{"formula": "Fe3CuO6", "sg": "C2", "xc": "r2SCAN", "heat of formation [eV per atom]": -1.38}
{"formula": "BeLiAs", "sg": "P4/nmm", "xc": "r2SCAN", "heat of formation [eV per atom]": -0.58}
{"formula": "FeB", "sg": "Cmcm", "xc": "r2SCAN", "heat of formation [eV per atom]": -0.27, "expt.": "FeB (orthorhombic, Pnma): formation enthalpy = -72.8 kJ/mol (298 K)"}
{"formula": "ordered In0.75Al0.25N", "sg": "I-42m", "xc": "r2SCAN", "heat of formation [eV per atom]": -0.45}
{"formula": "Bi2AcLi2K", "sg": "P-3m1", "xc": "r2SCAN", "heat of formation [eV per atom]": -0.86}
{"formula": "VTiLuB6", "sg": "P-6m2", "xc": "r2SCAN", "heat of formation [eV per atom]": -0.84}
{"formula": "Ir3Dy3Sb2", "sg": "Cmcm", "xc": "PBE", "heat of formation [eV per atom]": -0.76}
{"formula": "K2VC2N5", "sg": "Cmm2", "xc": "r2SCAN", "heat of formation [eV per atom]": -0.40}
{"formula": "CdS2O7", "sg": "C2", "xc": "r2SCAN", "heat of formation [eV per atom]": -1.40}
{"formula": "TiMn2Pt4Ga", "sg": "Cmmm", "xc": "PBE", "heat of formation [eV per atom]": -0.61}
{"formula": "Sc3Cl4", "sg": "P2_1/m", "xc": "r2SCAN", "heat of formation [eV per atom]": -1.92}
{"formula": "triclinic WCuO4", "sg": "P-1", "xc": "r2SCAN", "heat of formation [eV per atom]": -1.79, "expt.": "formation enthalpy = -1105 kJ/mol (298 K)"}
{"formula": "Pt3B2", "sg": "R-3c", "xc": "r2SCAN", "heat of formation [eV per atom]": -0.25}
{"formula": "IrCeSi", "sg": "Pnma", "xc": "r2SCAN", "heat of formation [eV per atom]": -1.02}
{"formula": "Cs2AgBiBr6", "sg": "R-3m", "xc": "HSEsol", "heat of formation [eV per atom]": -1.22}
{"formula": "Tc3Li4NaO13", "sg": "P6_3", "case": "spin-restricted", "xc": "r2SCAN", "heat of formation [eV per atom]": -1.77}
{"formula": "BaCu2CdC6N6", "sg": "C2/m", "xc": "r2SCAN", "heat of formation [eV per atom]": 0.09}
{"formula": "InHgCa", "sg": "P6_3/mmc", "xc": "r2SCAN", "heat of formation [eV per atom]": -0.54}
{"formula": "ZnGeN2", "sg": "I-42d", "xc": "r²SCAN+rVV10", "heat of formation [eV per atom]": -0.39}
{"formula": "CuMnSrGe2", "sg": "I-4m2", "xc": "r2SCAN", "heat of formation [eV per atom]": -0.45}
{"formula": "PrBS3", "sg": "C2/c", "xc": "r2SCAN", "heat of formation [eV per atom]": -1.39}
{"formula": "MnLi2F4", "sg": "C2/c", "xc": "r²SCAN+U+rVV10", "heat of formation [eV per atom]": -3.04}
{"formula": "VBO3", "sg": "Pnma", "xc": "PBE", "heat of formation [eV per atom]": -2.28}
{"formula": "Pd2MgDy2", "sg": "P4/mbm", "xc": "PBE", "heat of formation [eV per atom]": -0.78}